{"formula": "amorphous In-Ga-Zn oxide (In:Ga:Zn = 1:2:1)", "case": "O atom (bonded to 2 In and 1 Ga; 3.21 Å from the defect) at an O vacancy with one H 3.9 Å away (charge -1; as H on metal; the missing O was bonded to 2 Ga and 1 Zn; the metals nearest to the vacant site are Ga at 1.3 Å, Ga at 2.1 Å, In at 2.1 Å, Ga at 3.3 Å and Ga at 3.4 Å)", "xc": "LAK on r2SCAN geometries", "remark": "such values missed their lab check; a learned potential made the glass; metals trap two of the electrons, and in HSE06 such forms are almost never as stable as charge +1", "C_Q(¹⁷O) [MHz]": 4.20}